Computed values

BeGeAs2 (I-42d), (110) surface, 3.8 Å film by PBEsol => calculated smallest direct gap 1.311 eV
ordered IrGa0.75Al0.25 (P4/mmm), neutral H_{i}, 32 atoms per supercell by r2SCAN => largest shift of a host atom 0.150 Å
Rb5Co2O4 (P-1) by HSE06 => calculated gap between filled and empty levels 2.292 eV, largest spin moment on one atom 2.462 μB
In5Al2P7 (P1), Ga substituting for In (site 3 of 5), 1 in 10 by HSE06 => substitution energy -0.32 eV
Lu2Te3 (R-3), Zr substituting for Lu (site 2 of 3), 1 in 12 by r2SCAN => lattice constant a 7.394 Å, lattice constant c 21.24 Å, mean distance from the doped site to its 6 nearest neighbours 2.963 Å, change in volume per atom -1.234 %
delafossite CuAlO2 (R-3m), Ta substituting for Cu, 11.1% Ta by r2SCAN => lattice constant a 2.851 Å, lattice constant c 17.24 Å, mean distance from the doped site to its 2 nearest neighbours 1.957 Å, change in volume per atom 2.203 %
In4Bi3 (R-3), neutral Bi_{In} (site 1 of 3), 28 atoms per supercell by LDA => density of states within about 0.4 eV of the Fermi level 0.500 states/eV per atom
Au3NbTe4 (P-43m), Bi_{Te}, substitution level 1/16 by r2SCAN+rVV10+SOC (remark: doubtful: it includes the strain energy of another functional's geometry) => substitution energy 1.22 eV
CaPd2GeSi (P4/nmm), neutral Pd vacancy (5-fold site), 30-atom cell, from the pure elements by r2SCAN => formation energy 1.58 eV
W2Mo (Cmcm), (001)-oriented surface, thickness t = 4.5 Å by r2SCAN (remark: doubtful) => density of states within about 0.2 eV of the Fermi level 0.858 states/eV per atom
Zr2N2Se (P63/mmc), P_{N}, substitution level 1/16 by PET-OMat-S (machine-learned potential) => substitution energy 3.79 eV
Cu2Al3 (P-3m1), As_{Cu}, substitution level 1/12 by r2SCAN (remark: doubtful) => substitution energy 1.49 eV
RbCaVI2Cl4 (C2) by r2SCAN => mean distance from Cl to its nearest neighbour 2.373 Å, mean distance from I to its nearest neighbour 2.858 Å
V6Au (R-3) by PET-OMAD-S (machine-learned potential) (remark: without LO-TO splitting) => highest zone-center phonon 290 cm⁻¹
MgRh2PdB (P2/m), Li substituting for Pd, 1 in 6 by r2SCAN => density of states within about 0.4 eV of the Fermi level 0.669 states/eV per atom
Ru4Al7Sb (P1), mid pair by CHGNet 0.3.0 (machine-learned potential) (remark: doubtful: the cells may differ in a second way, such as a distortion that only some of them made, so their differences needn't come from the stated change) => interaction energy of the pair (negative for attraction) -0.041 eV
TaMoReSe6, sheet by LDA => electron affinity 4.37 eV
InGaAl4Sb6 (P1), neutral Sb_{Al} (site 2 of 4), 24-atom simulation cell, with respect to the elemental phases by PET-OMat-S (machine-learned potential) => formation energy 1.37 eV
Ti3Sn2N5 (C2/m), (100)-oriented surface, thickness t = 5.0 Å by PET-OMat-S (machine-learned potential) => surface energy 0.05 J/m²
PdNiGe (P4/nmm), In_{Pd}, with 25% indium by MGGAC => density of states within about 0.4 eV of the Fermi level 0.462 states/eV per atom
ordered Ga2P0.5Sb0.5Bi (P-42m) by PBEsol => density of states within about 0.4 eV of the Fermi level 0.097 states/eV per atom, shear modulus (Hill average) 26.75 GPa, Young's modulus (Hill average) 68.37 GPa, highest zone-centre vibration of the computed cell 294.1 cm⁻¹, energy of mixing from Ga4PBi3 and Ga4PSb3 in the P-43m structure 4.425 meV/atom, Poisson's ratio (Hill average) 0.278
Y3CuSiSe7 (P63), neutral Li_{i}, 24 atoms per supercell by vdW-DF-cx (remark: doubtful) => net spin moment of the cell 0.372 μB, largest spin moment on one atom 0.083 μB
Cu2GeSTe2 (Imm2), (100)-oriented surface, thickness t = 4.2 Å by r2SCAN => electron affinity 3.91 eV
LaCuO3 (P21/c) by HSE06 => lattice constant a 7.120 Å, lattice constant b 5.038 Å, lattice constant c 9.334 Å, density 5.521 g/cm³, mean distance to the nearest neighbour 1.923 Å, β of the conventional cell 115.9 °
AgCoCl3, sheet by r2SCAN => electron affinity 5.10 eV
copper(I) dicyanamide (Cmcm) by HSE06+D3(BJ) => calculated widest gap near the Fermi level 3.763 eV, calculated gap between filled and empty levels 3.763 eV
WAs2 (C2/m), neutral As-on-W antisite, 36-atom cell, As-rich by SevenNet-l3i5 (machine-learned potential) => formation energy 1.47 eV
ordered GaP0.4As0.2Sb0.4 (Imm2), (100)-oriented surface, thickness t = 8.1 Å by r2SCAN => electron affinity 4.03 eV
AgAlSSe (Cc) by PBEsol => transverse speed of sound in a polycrystal 2.062 km/s, elastic Debye temperature 245.8 K
ScCo (Pm-3m), Ir substituting for Co, 1 in 16 by r2SCAN => substitution energy -1.82 eV
NbPd (P4/mmm) by LDA => density of states within about 0.2 eV of the Fermi level 0.827 states/eV per atom, mean Fermi velocity 4.940 10⁵ m/s
Sc5AsTe5 (C2/m), neutral Te vacancy (site 3 of 3), 33-atom cell by r2SCAN => mean outward shift of the defect site's first shell of neighbours 0.053 Å, largest shift of a host atom 0.107 Å